Ti-for-Hf substitution in a monoclinic HfO2(010) stack with TiN(001) electrodes on both sides, 7-fold O-coordinated site in m-HfO2, 10.6 Å from the electrode's outermost plane at interface 1, 9.4×10¹³ cm⁻² by DFT (r2SCAN) (remark: one site in one model) -> length of the Ti atom's shortest bond, to O 1.98 Å
the reaction BN* → B* + N* on Ir(111) by r2SCAN+rVV10//rev-vdW-DF2 (remark: not checked against measurements) -> reaction energy (each species adsorbed separately) -0.48 eV
gaseous c-C4F8O, name: octafluorotetrahydrofuran by B2GP-PLYP-D3(BJ)//ωB97X-D3(BJ) (remark: not checked against measurements) -> adiabatic electron affinity (the anion is much stretched) 0.14 eV, anion vertical detachment energy (the anion is much stretched) 3.06 eV
a-C:H with a hydrogen content of 36 at.% (simulation cell C96H54), one CH4 molecule, at the migration bottleneck of one glass model, centred 1.8 Å from the nearest atom before gas insertion, tightest contact 1.66 Å from guest H to host H by PBE0-D3(BJ) on r2SCAN+rVV10 geometries (remark: not checked against measurements; the glass is a bond-switching model; a lower path may be missing) -> barrier to permeation (highest point of the easiest path through the glass, relative to the free gas) 1.70 eV, barrier to diffusion (highest point of the easiest path through the glass, relative to the lowest site) 1.99 eV